Within GGA-PBE, In4AsTe4I (Pmm2) is found to have an E_f of -0.30 eV atom⁻¹.